1. Nb (Im-3m), N trapped at a vacancy, vacancies in equilibrium, under 1 bar of N2, if no compound forms: RPBE on rescaled r2SCAN geometries (remark: not checked against measurements) log10 of the equilibrium concentration of dissolved N in atoms per host atom at 100 °C -7.2, log10 of the equilibrium concentration of dissolved N in atoms per host atom at 400 °C -5.4, log10 of the equilibrium concentration of dissolved N in atoms per host atom at 800 °C -4.4
2. Al (Fm-3m, No. 225), nitrogen interstitial defect, under 1 bar of N2, if no compound forms: RPBE on rescaled r2SCAN geometries (remark: the same calculation in r2SCAN missed its lab check on heats of solution; beyond the dilute limit, so only a formal value) log10 of the equilibrium concentration of dissolved N in atoms per host atom at 100 °C 0.3, log10 of the equilibrium concentration of dissolved N in atoms per host atom at 400 °C -1.8
3. Pd (Fm-3m, No. 225), N–vacancy complex, vacancies in equilibrium, under 1 bar each of NH3 and H2, if no compound forms: PBEsol on rescaled r2SCAN geometries (remark: not checked against measurements; run without spin, though r2SCAN would give the crystal moments) log10 of the equilibrium concentration of dissolved N in atoms per host atom at 100 °C -39.3, log10 of the equilibrium concentration of dissolved N in atoms per host atom at 400 °C -20.9, log10 of the equilibrium concentration of dissolved N in atoms per host atom at 800 °C -12.1
4. Ni3Si (Pm-3m, No. 221), nitrogen interstitial defect, under 1 bar each of NH3 and H2, if no compound forms: RPBE on rescaled r2SCAN geometries (remark: not checked against measurements) log10 of the equilibrium concentration of dissolved N in atoms per host atom at 100 °C -37.0, log10 of the equilibrium concentration of dissolved N in atoms per host atom at 400 °C -20.3, log10 of the equilibrium concentration of dissolved N in atoms per host atom at 800 °C -12.5
5. AlRu (Pm-3m, No. 221), nitrogen interstitial defect, under 1 bar of N2, if no compound forms: r2SCAN (remark: not checked against measurements) log10 of the equilibrium concentration of dissolved N in atoms per host atom at 100 °C -10.5, log10 of the equilibrium concentration of dissolved N in atoms per host atom at 400 °C -7.8, log10 of the equilibrium concentration of dissolved N in atoms per host atom at 800 °C -6.5
6. OsAl (Pm-3m), interstitial N, under 1 bar of N2, if no compound forms: RPBE on rescaled r2SCAN geometries (remark: not checked against measurements) log10 of the equilibrium concentration of dissolved N in atoms per host atom at 100 °C -25.6, log10 of the equilibrium concentration of dissolved N in atoms per host atom at 400 °C -16.1, log10 of the equilibrium concentration of dissolved N in atoms per host atom at 800 °C -11.7
7. AlTi (P4/mmm, No. 123), nitrogen interstitial defect, under 1 bar each of NH3 and H2, if no compound forms: r2SCAN (remark: not checked against measurements; run without spin, though r2SCAN would give the crystal moments; beyond the dilute limit, so only a formal value) log10 of the equilibrium concentration of dissolved N in atoms per host atom at 100 °C 23.0, log10 of the equilibrium concentration of dissolved N in atoms per host atom at 400 °C 13.2, log10 of the equilibrium concentration of dissolved N in atoms per host atom at 800 °C 8.8
8. Al2Au (Fm-3m, No. 225), nitrogen interstitial defect, under 1 bar each of NH3 and H2, if no compound forms: r2SCAN (remark: not checked against measurements) log10 of the equilibrium concentration of dissolved N in atoms per host atom at 100 °C -25.4, log10 of the equilibrium concentration of dissolved N in atoms per host atom at 400 °C -13.1, log10 of the equilibrium concentration of dissolved N in atoms per host atom at 800 °C -7.1